DFT results

compound  space group  functional  lowest q = 0 optical phonon frequency ν$_{opt}$ (minus sign if imaginary) [1/cm]
Be$_{2}$MgS$_{4}$Zn  P-42m  SOGGA  108.0